{"formula": "4H-SiC", "sg": "P63mc", "case": "Mo on Si's site, 4H polytype, quasi-cubic (k) Si site, neutral, 2 unpaired electrons, 1e20 defects/cm³, averaged over directions", "xc": "PBEsol (partly with r2SCAN force constants) + T-matrix and Boltzmann transport", "remark": "the same calculation in r2SCAN missed its lab check; leaves out scattering by the defect's spin or reorientation; from a small supercell, whose images affect the defect strongly", "LTC at 300 K with the defect modelled solely by its mass difference ΔM [W/mK]": 183, "lattice thermal conductivity at 300 K with defect scattering from force-constant changes only [W/mK]": 231}